oxygen on Rh_ML/Ir(111) exposed to 30 L O<sub>2</sub> at 200 K was studied in PET-MAD (a learned potential), where its adsorption energy of the last O atoms equals -1.22 eV and its mean O adsorption energy equals -2.26 eV.
Within r²SCAN, substitutional P on Ge site 5 (3 Ti, 2 Ge and 1 Si neighbors) in the amorphous Ti<sub>0.33</sub>(Si,Ge)0.67 contact film on Si<sub>0.5</sub>Ge<sub>0.5</sub> (sample 4) is found to have a volume added by the dopant of -1.46 Å³, an energy left once the dopant is taken out of 0.0015 eV and a volume change left once the dopant is taken out, in size of 0.27 Å³.
Within r²SCAN, a Σ9(114) CSL boundary in molybdenum in its second atomic arrangement is found to have a boundary energy of 2.40 J/m², an excess volume of 0.0746 Å and a specific resistance of 0.9776 fΩ m².
Within PET-MAD (a learned potential), a (20-21) grain boundary in Ru with C in hole 3 and C for its tight atom is found to have a segregation energy per defect of -0.0756 eV, a boundary energy of 0.723 J/m² and an excess volume of 0.799 Å.
O/W(110) (2 L O<sub>2</sub> at 600 K) was studied in PET-MAD (a learned potential), where its adsorption energy of the last O atoms equals -4.90 eV and its mean O adsorption energy equals -4.87 eV.
H<sub>3</sub>C–SiH<sub>3</sub> bond insertion by Al(OH) was studied in OrbMol (a learned potential, on PBE0 structures), where its insertion barrier equals 185.10 kJ/mol, its reaction energy equals -62.23 kJ/mol and its singlet-triplet gap of the attacker equals 97.76 kJ/mol.
a Σ7 (123) boundary in molybdenum with oxygen occupying interstitial position 1 was studied in PET-MAD (a learned potential), where its segregation energy per defect equals -2.56 eV, its boundary energy equals -0.462 J/m² and its excess volume equals 0.425 Å.
Within r2SCAN (VASP), O<sub>2</sub> on Os(0001) precovered with 3/4 ML O is found to have a O2 dissociation barrier of 0.69 eV, a O2 dissociative adsorption energy of -2.53 eV and a work function before O2 arrives of 6.08 eV.
Within a tunnelling model on HSE06 + SOC, Ga for Si in plane 5 (site 1, with 4 Si as neighbours) at a contact of amorphous Ti0.50Si0.50 on Si, sample 7 is found to have a log10 of the contact resistivity in Ω cm² of -9.37.
Within kinetic Monte Carlo on PET-MAD (a learned potential), O/Pt(111) (100 L O<sub>2</sub> at 300 K) is found to have an oxygen coverage of 0.65 ML.
Within PET-OMATPES (a learned potential), a Σ27(115) grain boundary in Co with H in hole 1 and H in hole 2 and Si for its tight atom is found to have a segregation energy per defect of -0.21 eV, a boundary energy of 0.581 J/m² and an excess volume of 0.923 Å.
Within BEEF-vdW (VASP), oxygen on Co(0001) at +3% strain is found to have a O adsorption energy at 1/4 ML of -2.68 eV, a O adsorption energy from 1/4 to 1/2 ML of -1.87 eV, a O adsorption energy from 1/2 to 1 ML of -1.06 eV and a upright O vibration at 1/4 ML of 450 cm⁻¹.
Within PET-MAD (a learned potential), O/Ag(1 ML)/Au(111) (ε = +2%) is found to have a O adsorption energy at 1/4 ML of -1.55 eV, a O adsorption energy from 1/4 to 1/2 ML of -0.393 eV, a O adsorption energy from 1/2 to 1 ML of 0.84 eV and a upright O vibration at 1/4 ML of 351 cm⁻¹.
a-Co<sub>0.50</sub>Si<sub>0.50</sub>/Si interface model 2 with P_Si in plane 3 (site 3, 4 Si in the first shell) was studied in HSE06 + SOC, where its segregation energy from the bulk equals -0.814 eV and its shift of the electron barrier equals -0.747 eV.
Within PET-MAD (a learned potential), a 2-fold supercell of the Σ19(331) copper grain boundary with its compressed site vacant is found to have a segregation energy per defect of -0.809 eV, a boundary energy of 1.13 J/m² and an excess volume of 0.328 Å.
the Cu Σ17(530) GB (configuration 2) with one C atom in interstitial position 2 and another substituting for Cu at the loose site was studied in PET-MAD (a learned potential), where its segregation energy per defect equals -0.556 eV, its boundary energy equals 0.798 J/m² and its excess volume equals 0.702 Å.
S_Ge at the a-Ti<sub>0.50</sub>(Si,Ge)0.50/Si<sub>0.5</sub>Ge<sub>0.5</sub> contact (plane 2, site 4, 2 Ge + 2 Si neighbours, wide sample 1) was studied in r2SCAN (VASP, relaxed), where its segregation energy from the bulk equals -1.99 eV, its shift of the electron barrier equals -0.224 eV and its volume added by the dopant equals 2.82 Å³.
O* on Au(111) was studied in the mean of r2SCAN and BEEF-vdW, where its O adsorption energy at 1/4 ML equals -0.0502 eV.
Within PET-MAD (a learned potential), a Σ17(530) grain boundary in Mo (structure 2) with C at interstitial sites 1 and 2 is found to have a segregation energy per defect of -2.15 eV, a boundary energy of -0.422 J/m² and an excess volume of 0.387 Å.
Within r²SCAN, substitutional As on Si site 1 (2 Ge and 2 Si neighbors) in layer 1 of the a-Ti<sub>0.33</sub>(Si,Ge)0.67/Si<sub>0.5</sub>Ge<sub>0.5</sub> interface (sample 2) is found to have a volume added by the dopant of 2.00 Å³, an energy left once the dopant is taken out of 0.00072 eV and a volume change left once the dopant is taken out, in size of 0.11 Å³.
a-Ti<sub>0.50</sub>Si<sub>0.50</sub>/Si interface model 14 with As_Si in plane 4 (site 4, 4 Si in the first shell) was studied in r2SCAN (our DFT code, on VASP's structure), where its segregation energy from the bulk equals -0.314 eV and its shift of the electron barrier equals -0.450 eV.
a Ru (20-21) GB with O segregated to interstitial site 1 and S to interstitial site 3 was studied in PET-MAD (a learned potential), where its segregation energy per defect equals -0.686 eV, its boundary energy equals -0.0936 J/m² and its excess volume equals 0.988 Å.
a Σ13(510) grain boundary in W with B at interstitial site 1 and Si at the roomy substitutional site was studied in LDA (SIESTA, unrelaxed, basis: double-ζ polarised, transmission mesh ang: 120), where its specific resistance equals 1.056 fΩ m².
sulfur diffusing across site 12 along the 136° Si³⁺-O-Si⁴⁺ bridge at the SiO<sub>2</sub>/Si(110) interface (model C) was studied in HSE06, where its formation energy relative to the atom in crystalline Si equals 2.88 eV, its energy change in the hop equals -0.109 eV and its migration barrier equals 0.875 eV.